First-principles data

formula & functional & remark & result \\
\hline
tetragonal Zr$_2$Si(001) deposited on cubic ZrC(100) & r²SCAN+rVV10 & - & work per unit area to separate the interface into two free surfaces 3.39 J/m^2; shortest interfacial contact distance 2.30 angstrom; Φ(Zr$_2$Si) − Φ(ZrC) -0.0706 eV \\
cubic Ni(111) deposited on cubic PbS(111) & r²SCAN+rVV10 & this method failed a lab check: work of separation & work per unit area to separate the interface into two free surfaces 0.783 J/m^2 \\
cubic TiC(100) deposited on orthorhombic CaTiO$_3$(001) & r²SCAN+rVV10 & this method failed a lab check: work of separation & work per unit area to separate the interface into two free surfaces 1.41 J/m^2 \\
cubic Pd(100) deposited on cubic YP(100) & r²SCAN+rVV10 & - & work per unit area to separate the interface into two free surfaces 3.18 J/m^2; shortest interfacial contact distance 2.60 angstrom; Φ(Pd) − Φ(YP) 1.10 eV \\
P6322 Ni3N(0001) on I4/mmm WSi2(110) & r²SCAN+rVV10 & - & work per unit area to separate the interface into two free surfaces 4.92 J/m^2; shortest interfacial contact distance 2.40 angstrom; Φ(Ni$_3$N) − Φ(WSi$_2$) 1.03 eV \\
I4/mmm Ba3In2O6(001) on F-43m GaAs(110), fit 2 & r²SCAN+rVV10 & - & work per unit area to separate the interface into two free surfaces 0.467 J/m^2; shortest interfacial contact distance 1.93 angstrom; interfacial dipole shift -1.81 eV \\
cubic AgSbF$_6$(110) deposited on tetragonal InGaP$_2$(112) [zincblende (110)] & r²SCAN+rVV10 & - & work per unit area to separate the interface into two free surfaces 0.524 J/m^2; shortest interfacial contact distance 2.16 angstrom; interfacial dipole shift 1.31 eV \\
P-42m AgIn5Se8(001) on I-42m Cu2CdGeSe4(001) & r²SCAN+rVV10 & - & work per unit area to separate the interface into two free surfaces 0.665 J/m^2; shortest interfacial contact distance 2.42 angstrom; interfacial dipole shift -0.323 eV \\
orthorhombic AuSn$_4$(110) deposited on tetragonal AuBr(001), lattice match 2 & r²SCAN+rVV10 & this method failed a lab check: work of separation & work per unit area to separate the interface into two free surfaces 0.244 J/m^2 \\
cubic YB$_{12}$(110) deposited on orthorhombic YF$_3$(010) & r²SCAN+rVV10 & this method failed a lab check: work of separation & work per unit area to separate the interface into two free surfaces 0.413 J/m^2 \\
Pnma Bi2S3(100) on R-3m SmSI(0001) & r²SCAN+rVV10 & - & work per unit area to separate the interface into two free surfaces 0.182 J/m^2; shortest interfacial contact distance 3.66 angstrom; interfacial dipole shift 0.156 eV \\
cubic CoSi(100) deposited on cubic Au(100) & r²SCAN+rVV10 & - & work per unit area to separate the interface into two free surfaces 2.56 J/m^2; shortest interfacial contact distance 2.38 angstrom; Φ(CoSi) − Φ(Au) -0.535 eV \\